amorphous InGaZnO4 of low density (5.24 g/cm³), O atom (bonded to 1 Ga and 2 Zn; 2.98 Å from the defect) at an O vacancy (charge +2; the missing O was bonded to 1 In, 1 Ga and 1 Zn; nearest metals Ga at 2.4 Å, In at 2.5 Å, Zn at 2.6 Å, Ga at 2.8 Å and Zn at 3.3 Å) by r2SCAN (remark: not checked against measurements; a learned potential made the glass; without the cell's charged background, about 0.2 eV higher per unit of positive charge; with the core hole its sign may differ) => ΔE<sub>B</sub>(O 1s, initial state) with respect to the pristine-film O average 0.04 eV, initial-state O 1s core-level binding energy shift relative to the same atom in the defect-free structure 0.13 eV
SiO<sub>2</sub>/GaN structure with polar interfaces, O atom (bonded to 3 Si at 1.74 to 1.97 Å; 2.3 Å from the defect's centre; 1.4 Å into the amorphous SiO2 from the interface at the N face (000-1) of GaN) at an O vacancy (charge 0; 2.7 Å into the amorphous SiO2 from the interface at the N face (000-1) of GaN) in a stack by PBEsol ΔSCF on HSE06 geometries (remark: atoms' shifts narrowly missed their lab check; one small model of the interface) => O 1s core-level shift relative to the same atom in the defect-free structure 1.14 eV, initial-state component of the O 1s CLS vs. the same atom in the defect-free cell 1.60 eV, final-state relaxation contribution to the O 1s BE shift vs. the same atom with no defect -0.46 eV
chlorine-passivated Si(100)-2×1 surface with a single Cl on every dimer atom, F atom (in F5Ta; bonded to Ta, and to Si of the surface) of reacted TaF5 (turned into ClF5Ta (with Cl from the slab, on Si)), 0.85 nm⁻² coverage by HSE06 ΔSCF on r2SCAN+rVV10 geometries (remark: its lab check passed, but had no case like this; other products may be lower) => binding energy E<sub>b</sub> of the fluorine 1s level with respect to the vacuum level of the surface without adsorbates (calibrated to one measured line) 692.16 eV
S diffusion along the Σ13 (320)[001] symmetric tilt grain boundary in fcc Cu by r2SCAN (remark: this method missed its lab check) => E<sub>segr</sub> vs the solute in its ground-state site in bulk Cu (<0 = bound) -0.88 eV
interface-adjacent H interstitial at the coherent In<sub>0.5</sub>Ga<sub>0.5</sub>P/GaAs(001) heterointerface, z = 4.2 Å into GaAs from interface 1, at charge +1 1 As and 1 Ga neighbours, at charge -1 1 Ga neighbours by r2SCAN (remark: one site in one model; the same calculation in HSE06 missed its lab check) => thermodynamic charge transition level ε(+1/-1) referenced to the GaAs valence band maximum 0.60 eV
near-interface N_O in an a-HfO<sub>2</sub>/a-InGa<sub>3</sub>Zn<sub>2</sub>O<sub>8</sub> stack, 1.1 Å from interface 1 in a-HfO<sub>2</sub>, coordinated by 3 Hf by HSE06 (remark: one site in one model; a metastable level; this method missed its lab check) => vertical transition level relative to the a-InGa<sub>3</sub>Zn<sub>2</sub>O<sub>8</sub> valence band maximum, q = 0 → -1 3.35 eV, structural relaxation energy after vertical charging, q = 0 to q = -1 1.23 eV, vertical transition level relative to the a-InGa<sub>3</sub>Zn<sub>2</sub>O<sub>8</sub> valence band maximum, q = -1 → 0 0.94 eV, structural relaxation energy after vertical charging, q = -1 to q = 0 1.17 eV, mass-weighted distortion ΔQ (0/-1) 4.2 amu^½ Å
wurtzite GaN in P63mc, Zn on Ga's site next to a vacancy of N, net spin 1 μB at charge +1 and 0 μB at charge 0 by DD-r2SCAN (remark: one charge is never the lowest (negative U); such barriers missed their lab check, and real ones can be far lower) => E<sub>b</sub>,n (classical, CC diagram, q = +1 before capture) 0.69 eV, nonradiative electron capture barrier in the Marcus approximation, charge state +1 before capture 0.72 eV, non-radiative hole-capture barrier by Marcus theory, starting from charge state 0 0.01 eV
HZO in Pc, No. 7, C<sub>O</sub>–C<sub>O</sub>, polar orthorhombic phase, Hf and Zr in alternate (001) planes, charge +1, spin 1/2, on the O site with 2 Hf and 2 Zr at a mean 2.19 Å and the O site with 2 Hf and 2 Zr at a mean 2.19 Å, about C1 symmetry, nucleus: Zr with 6 O at 1.97 to 2.43 Å and 2 C at 2.28 to 2.32 Å, 2.28 Å from the atom with the most spin by DD-PBE0 on HSE06 geometries (remark: not checked against measurements; this charge is never the stable one) => ⁹¹Zr quadrupole coupling constant C<sub>Q</sub> 70.1 MHz
the reaction Ti(CH3)Cl3* → Ti(CH3)Cl2* + Cl* on Al-terminated γ-TiAl(110) precovered with 8.8 H per nm², 1.37 nm² cell by harmonic transition-state theory on r2SCAN+rVV10//rev-vdW-DF2 (remark: the same calculation in rev-vdW-DF2 missed its lab check on clean surfaces' barriers; the energy of spin polarization is rev-vdW-DF2's; the slab's lower magnetic state isn't used; may be too fast, as any rise to the separated fragments isn't counted) => log10 of the forward rate coefficient in s⁻¹ at 200 °C 6.1, log10 of the forward rate coefficient in s⁻¹ at 300 °C 7.3, log10 of the forward rate coefficient in s⁻¹ at 400 °C 8.2, common logarithm of the reaction probability per surface collision from the gas phase at 300 °C, layer blocking not included 0.0
reaction HfCp(NH)Cl* → Hf(NH)Cl* + (Cp)* on Hf/N-terminated HfN(100) by r2SCAN+rVV10//rev-vdW-DF2 (remark: this method puts whole depositions too far uphill) => Δ<sub>r</sub>E for separately adsorbed species 0.37 eV
reaction 5 Ti(CH3CH(CH3)O)4(g) + 3 SiH3CH3(g) → Ti5Si3(s) + 20 CH3C(CH3)O(g) + 3/2 C2H4(g) + 16 H2(g) by ωB97M(2) with measured sublimation enthalpies and rev-vdW-DF2's formation energy of the solid (remark: the same calculation in ωB97M-V missed its lab check) => 298 K reaction enthalpy 28.14 eV
reaction Sc(Me-amd)Cp2* → Sc(Me-amd)(Cp)* + (Cp)* on Sc/Si-terminated ScSi(010) (axes c < a < b), Me-amd: N,N'-dimethylacetamidinate by harmonic transition-state theory on rev-vdW-DF2 (remark: this method missed its lab check on barriers) => base-10 logarithm of the per-site reverse rate constant in s⁻¹ at 300 °C and unit coverages 4.3, log10 of the reactive sticking probability at 300 °C 0.0
reconstruction of clean monoclinic HfO<sub>2</sub>(001) in which 2 Cl were then put in place of O at 2.8 per nm², recoil ejection of HfCl from the surface, E<sub>kick</sub> = 17.78 eV away from the surface along its normal, on HfCl as a whole incl. bridging ligands, single run, 4 Hf-O, 1 Hf-Cl and 1 Cl-Hf anchoring bonds, Hf 3.39 Å below the topmost atom, 1.06 nm² cell, 0 K, fragment tracked as kicked atoms with attached ligands, dissociated ones removed by r2SCAN molecular dynamics (remark: may be off, as the trajectory didn't conserve energy well) => local magnetic moment of the ejected fragment (atomic spheres) at 14.46 fs 0.00 μ_B, local magnetic moment of the ejected fragment (atomic spheres) at 27.07 fs 0.00 μ_B, local magnetic moment of the ejected fragment (atomic spheres) at 44.39 fs 0.00 μ_B, local magnetic moment of the ejected fragment (atomic spheres) at 65.39 fs 0.00 μ_B, local magnetic moment of the ejected fragment (atomic spheres) at 86.39 fs 0.00 μ_B, local magnetic moment of the ejected fragment (atomic spheres) at 112.9 fs 0.00 μ_B
sulfur on the oxygen site near the a-Al<sub>2</sub>O<sub>3</sub>/1L-MoS<sub>2</sub> interface, 3.6 Å into the amorphous Al2O3 from interface 1, at a site bonded to 3 Al, Fermi level at the VBM of monolayer MoS2, against orthorhombic S8 and O2 molecules by r2SCAN+rVV10 (remark: one site in one model; not checked against measurements) => formation energy for a defect charge of 0 4.22 eV
orthorhombic palladium monosilicide in Pnma, No. 62, free-standing (100) slab, 1.12 nm thick,, 16 atomic layers thick, terminated on each side by Si 0.97 Å above the next Pd plane before relaxation, current in the [010] direction at 300 K by r2SCAN (remark: not checked against measurements) => ballistic conductance per width G/W at -0.2 eV relative to the Fermi level 6.67 G₀/nm, ballistic conductance per width G/W at -0.1 eV relative to the Fermi level 6.47 G₀/nm, ballistic conductance per width G/W at +0.1 eV relative to the Fermi level 5.70 G₀/nm, ballistic conductance per width G/W at +0.2 eV relative to the Fermi level 5.27 G₀/nm
bare Co(0001), C atom (bonded to H, 2 C and Ru; C-C 1.50 to 1.54 Å, C-Ru 2.15 Å; one of 2 alike) of intact adsorbed (benzene)(1,3-cyclohexadiene)ruthenium, coverage 1.19 per nm² by r2SCAN ΔSCF on r2SCAN+rVV10 geometries (remark: not checked against measurements; partly dissociated, with a bond stretched by over 18%) => core-level C 1s binding-energy shift (relative to C bonded to H, 2 C and Ru in gaseous Ru(C6H6)(chd), C-C 1.43 to 1.52 Å, C-Ru 2.16 Å, after adding the adsorbate-free surface's work function) -0.38 eV, initial-state part of the C 1s shift (relative to C bonded to H, 2 C and Ru in gaseous Ru(C6H6)(chd), C-C 1.43 to 1.52 Å, C-Ru 2.16 Å, after adding the adsorbate-free surface's work function) 1.73 eV, final-state (screening) part of the C 1s shift (relative to C bonded to H, 2 C and Ru in gaseous Ru(C6H6)(chd), C-C 1.43 to 1.52 Å, C-Ru 2.16 Å, after adding the adsorbate-free surface's work function) -2.11 eV
alpha-aluminium oxide in R-3c, No. 167, F<sub>O</sub>–Cl<sub>O</sub>, charge -2, atom: Al with 1 F at 1.78 Å, 2 O at 1.94 to 2.07 Å, 1 Al at 2.31 Å and 1 Cl at 2.48 Å, part of the defect by HSE06 ΔSCF on r2SCAN geometries (remark: such values missed their lab check, which had only other elements) => Al 2p core-electron binding energy shift (ΔCEBE) relative to the pristine lattice -3.73 eV
Si vacancy near the interface of SiO<sub>2</sub> on the (11-20) face of 4H-SiC, site bonded to 3 C + 1 O, 4H-SiC region, 0.7 Å from interface 1 by TASK (remark: one site in one model; shallow levels aren't counted; the defect moves or rebonds away from this site; includes a wider rearrangement of the stack) => thermodynamically stable charge state with E<sub>F</sub> at the 4H-SiC valence band maximum 2 e, most stable charge state when E<sub>F</sub> lies at the CBM of 4H-SiC -3 e
aqueous conversion of [Mn(H3SiO4)2(H2O)4] (octahedral, sextet, ligand bound by 2 O, protonated at O ×6) to [Mn(H3SiO4)2(H2O)2] (tetrahedral, sextet, ligand bound by 2 O, protonated at O ×6), balanced by liquid water; ligand, in any protonation state: silicate by ωB97M-V/SMD//B3LYP-D4 with no outer waters (remark: not checked against measurements) => ΔG° at 25 °C 13.8 kJ/mol
α-cristobalite SiO2(101) with 4.9 single silanols per nm², band of the rock of CH3 bonded to C (mixed with the N-C stretch of CH2 bonded to C and N; C-C stretch of CH3 bonded to C; the 2nd highest in wavenumber of 3 such; one mode per cell) at the reacting site after the step O-H* + Hf(NEtMe)4 → O-Hf(NEtMe)3* + HNEtMe, 1.6 nm² cell by r2SCAN+rVV10 (remark: such values missed their lab check in r2SCAN+rVV10; the product may have lower forms) => vibrational frequency in the harmonic approximation 899 cm⁻¹, harmonic wavenumber ν̃ of the deuterated analogue (D instead of H) 727 cm⁻¹
cubic titanium monocarbide in Fm-3m, No. 225, Ca diffusion by exchange with a vacancy, substitutional on the Ti site, paired with V_Ti by RPBE on r2SCAN geometries (remark: not checked against measurements) => vacancy–solute binding energy, positive for attraction 1.55 eV
SiGe (F-43m) with N on 0.926% of the Ge sites (2.2×10²⁰ cm⁻³), ordered alloy, periodic array of neutral dopants, at the undoped r2SCAN lattice, site symmetry 3m by r2SCAN (remark: not checked against measurements) => average distance from N to its nearest neighbors 2.177 Å, smallest interatomic separation between N and its nearest neighbors (NN) 1.843 Å, maximum nearest-neighbor (NN) distance d<sub>max</sub> of N 3.180 Å, N displacement from the substitutional site 0.63 Å, magnetic moment per dopant atom 1 μ_B, mean NN distance d<sub>NN</sub> of the replaced atom (undoped host) 2.402 Å
surface reaction MoO<sub>2</sub>Br<sub>2</sub>* → MoOBr<sub>2</sub>* + O* on silicon-terminated Mo<sub>3</sub>Si(110) precovered with 7.4 CH<sub>3</sub>/nm², slab area 1.35 × 10⁻¹⁴ cm² per cell by rev-vdW-DF2 (remark: this method missed its lab check on clean surfaces' barriers; the layer has a lower arrangement that the search missed; the layer rearranges into a higher form than its reference, and a lower one may exist) => TS energy vs. gas-phase reactant -0.55 eV, ΔE<sub>a</sub>,app (covered − clean), with gas-phase reference states 2.06 eV
first intermediate of Ta–O bond scission in TaO(OH)<sub>2</sub>-OTaO(OH)<sub>2</sub> (Ta<sub>2</sub>O<sub>5</sub> cluster model) by aqueous HF<sub>2</sub>⁻, 4 further explicit waters, etchant at 1 mol/L, a path on which the metal first binds the new group; at this point: with the bond whole and a new group other than water on the metal by ωB97M-V/SMD//B3LYP-D4 => Wiberg bond index of the Ta–O bond to the leaving group 0.85, intrinsic atomic orbital (IAO) charge on the Ta center 2.01 e, IAO atomic charge on the departing O atom -0.81 e, Wiberg bond order (WBO) of the new tantalum–fluorine bond 0.58